Simulation summary

- orthorhombic Dy<sub>2</sub>ZrS<sub>5</sub> (Pnma, #62): r²SCAN+rVV10 mass per unit volume 5.97 g/cm^3, energy above the convex hull of competing phases -30 meV per atom
- Y3Cu3Sb4 (I-43d): TASK TASK-calculated energy separation between the lowest direct gap and the fundamental gap 0.02 eV
- orthorhombic TaGa (Cmcm, #63): r²SCAN transport spin polarisation P<sub>t</sub> (negative for minority spin) 0.00 %, ħω_p (minimum over directions) 3.03 eV, free-carrier plasma frequency along the direction where it is highest 3.59 eV, product of bulk resistivity and electron mean free path 27.3 10⁻¹⁶ Ω m², minimum ρλ over the transport axes 25.3 10⁻¹⁶ Ω m², resistivity × electron MFP, worst axis 28.5 10⁻¹⁶ Ω m²
- rhombohedral Y<sub>6</sub>WO<sub>12</sub> (R-3, #148), temperature: 300: Boltzmann equation in PET-MAD, on a structure that the potential relaxed and DFT didn't relative weight of the Wigner coherence term in κ<sub>lat</sub> at room temperature (BTE with an ML interatomic potential) 13.21 %, fractional four-phonon scattering rate Γ<sub>4</sub>/Γ<sub>tot</sub> of heat-carrying phonons at room temperature from the Boltzmann transport equation (BTE) using an ML interatomic potential 6.7 %, Λ<sub>50</sub> at room temperature (phonon BTE, MLIP) 24.6 nm, κ<sub>L</sub> along a at room temperature (MLIP, BTE) 3.77 W m⁻¹ K⁻¹, phononic thermal conductivity κ<sub>ph</sub> parallel to the crystallographic b axis at room temperature from the BTE with a machine learning potential (MLP) 3.77 W m⁻¹ K⁻¹, phonon thermal conductivity along the c axis at room temperature from the BTE with an ML potential 5.23 W m⁻¹ K⁻¹
- monoclinic SrCaLaBiO<sub>6</sub> (Pc, #7): r²SCAN, of the electrons alone, at long wavelengths refractive index anisotropy (Δn) 0.036, refr. index 2.040
- YF3 (P-3c1): r²SCAN0 calculated VBM–CBM gap 11.44 eV
- orthorhombic Sr<sub>2</sub>SnSe<sub>4</sub> (Ama2, #40): r²SCAN+rVV10 magnetization M 0.00 Bohr magnetons per atom
- trigonal Ca<sub>2</sub>Ga<sub>2</sub>SeS<sub>4</sub> (P-3m1, #164): r²SCAN+rVV10 formation enthalpy -1.44 eV atom⁻¹
- MgO (Fm-3m), wavelength: 355, thickness: 2000, diameter: 80, bias: 5, gap: G0W0, bands: semilocal: AMSET (on r²SCAN's bands) electron mobility in the photodiode 234.4 cm²/(V s), photodiode hole mobility μ<sub>h</sub> 15.4 cm²/(V s)
- orthorhombic NbPSe (Immm, #71), wavelength: 555, thickness: 200: GGA-PBEsol CIELAB b* -3, C* value in CIELAB colour space 3, flat-surface solar absorptance 50 %, light transmittance τ<sub>v</sub> of a layer of thickness 200 nm under daylight illumination 0.00 %, bandwidth of hyperbolic dispersion 0.00 eV, difference in reflectivity between polarization directions at a wavelength of 555 nm 10 points
- Ti2InC (P63/mmc), (10-10) surface: r²SCAN work function 4.06 eV
- tetragonal Ag<sub>2</sub>HgSiSe<sub>4</sub> (101) surface (I-42m, #121): r²SCAN γ<sub>surf</sub> 0.25 J/m²
- tetragonal ScZr<sub>2</sub>N<sub>3</sub> (I4/mmm, #139): r²SCAN minimum eigenvalue of the electron-phonon resistivity tensor ρ<sub>e</sub>-ph at room temperature 13.01 micro-ohm cm
- MgCr2V2S8 (Imm2): HSE calculated VBM–CBM gap 1.54 eV
- LiPr2OsO6 (P21/c): r²SCAN mass per unit volume 7.76 g/cm^3, energy above the convex hull of competing phases -47 meV per atom
- La3Rh7Pd2 (R-3m), (10-14) surface: r²SCAN γ<sub>surf</sub> 1.66 J/m²